{"compound": "Sn4SI6", "space_group": "C2/m", "method": "r2SCAN+rVV10", "me* [m_0]": 0.43}
{"compound": "C8H6CrO4", "space_group": "P-1", "method": "r2SCAN+rVV10", "me* [m_0]": 24.00}
{"compound": "RbAgRuF6", "space_group": "P312", "method": "r2SCAN meta-GGA", "me* [m_0]": 33.00}
{"compound": "FeGe(BO3)2", "space_group": "P-1", "method": "r2SCAN+U", "me* [m_0]": 5.90}
{"compound": "RaRuF6", "space_group": "R-3m", "method": "r2SCAN meta-GGA", "me* [m_0]": 22.00}
{"compound": "RbCmO2", "space_group": "R-3m", "method": "r2SCAN meta-GGA", "me* [m_0]": 0.47}
{"compound": "Cs3(NH3)4F3", "space_group": "I-43d", "method": "r2SCAN meta-GGA", "me* [m_0]": 0.45}
{"compound": "BeZnSi2P4", "space_group": "I-4", "method": "r2SCAN meta-GGA", "me* [m_0]": 0.37}
{"compound": "yttrium pyrogermanate", "space_group": "C2/m", "method": "r2SCAN meta-GGA", "me* [m_0]": 0.47}
{"compound": "BaAuScSe3", "space_group": "P2_1/m", "method": "r2SCAN+rVV10", "me* [m_0]": 0.45}
{"compound": "Rb2LaNdS4", "space_group": "P2/m", "method": "r2SCAN+rVV10", "me* [m_0]": 0.65}
{"compound": "Tl2NiCl5", "space_group": "P4/mmm", "method": "r2SCAN+U+rVV10", "me* [m_0]": 2.40}
{"compound": "SiAs4Te7", "space_group": "P-3m1", "method": "r2SCAN+rVV10", "me* [m_0]": 0.12}
{"compound": "C14H15AlBCl4NO2", "space_group": "P-1", "method": "r2SCAN+rVV10", "me* [m_0]": 16.00}
{"compound": "NaAg2HCl4", "space_group": "Fmm2", "method": "r2SCAN meta-GGA", "me* [m_0]": 0.35}
{"compound": "PbBi4S7", "space_group": "Cm", "method": "r2SCAN+rVV10", "me* [m_0]": 0.24}